First-principles data

According to DD-PBE0, a neutral U-on-Cd antisite in beta-UCdO$_{4}$ (24-atom simulation cell) has a calculated gap between filled and empty levels of 0.668 eV, a net spin moment of the cell of 4 μB and a largest spin moment on one atom of 1.082 μB. At the DFT-PBEsol level, substitutional Al on the Ge site in ordered Hf$_{0.5}$Ti$_{0.5}$Ge$_{0.25}$Si$_{1.75}$ (space group C2, no. 5) (substitution level 1/4) shows a substitution energy of 0.31 eV. According to DFT-HSE06, substitutional Zr on the Hf site in HfTa$_{2}$N (space group P4/nmm, no. 129) (substitution level 1/8) has a density of states within about 0.4 eV of the Fermi level of 0.468 states/eV per atom. According to DFT (LDA), Bi substituting for Mg in Mg2SiO4 (space group Fd-3m) (25% Bi) (remark: doubtful) has a net spin moment of the cell of 0.240 μB and a largest spin moment on one atom of 0.075 μB.